When the (211) surface of CsCl-type CaPd in Pm-3m is calculated with r²SCAN, the work function is 2.82 eV.
We ran r²SCAN on Pt₅InSi(113) in P4/mmm and found that its work function is 5.02 eV.
We ran r²SCAN on the (111) surface of B2 MgAg in Pm-3m and found that its work function is 3.78 eV.
We ran r2SCAN+rVV10 on the (102) surface of MgIn2 in I4/mmm and found that its work function is 3.80 eV.
When NdOsB₄(041) in Pbam is calculated with r²SCAN, the work function is 3.99 eV.
When MgTaAs₂(10-12) in P6₃/mmc is calculated with r²SCAN, the work function is 4.29 eV.
When Fe₅Co₆Si(011) in Immm is calculated with r²SCAN, the work function is 4.35 eV.
When Sc₂Hf₃Si₃(10-12) in P6₃/mcm is calculated with r²SCAN, the work function is 3.77 eV.
When the (310) surface of Hf5As4 in I4/m is calculated with r²SCAN, the work function is 3.75 eV.
When La₃As₂Cl₂(0001) in R-3m is calculated with r2SCAN+D4, the work function is 3.73 eV.
When La₆(NH₂)₂As₅(001) in C2/m is calculated with rev-vdW-DF2, the work function is 2.18 eV.
When the (001) surface of Co5Ge in C2/m is calculated with r²SCAN, the work function is 4.71 eV.
When LaCu₃(10-11) in R-3m is calculated with r2SCAN+rVV10, the work function is 2.67 eV.
We ran GGA-PBEsol on the (130) surface of ScRh5Al7 in Imm2 and found that its work function is 4.39 eV.
When the (011) surface of WFeAl2Si2 in F222 (no spin) is calculated with r²SCAN, the work function is 4.46 eV.
We ran r²SCAN on Th₂U₂Hf₅P₁₀(1-10) in P-1 and found that its work function is 4.05 eV.
We ran r2SCAN+rVV10 on SrIr₂As₂(116) in I4/mmm and found that its work function is 3.58 eV.
When the (11-20) surface of Nb2O3 in R-3c is calculated with r²SCAN, the work function is 3.98 eV.
We ran r²SCAN on the (101) surface of CsRuIr2As3 in P21/m and found that its work function is 3.53 eV.
When NaCuS₂(100) in C2/m is calculated with r²SCAN, the work function is 5.46 eV.
We ran r²SCAN on Fe₄Co(105) in I4/mmm and found that its work function is 4.90 eV.
When Sr₁₀GaGe₅(102) in I422 is calculated with r²SCAN, the work function is 2.74 eV.
When the (212) surface of PtCu2Zn in P4/mmm is calculated with r2SCAN+rVV10, the work function is 4.71 eV.
When Mo₃N₂(10-17) in R-3m is calculated with r²SCAN, the work function is 4.17 eV.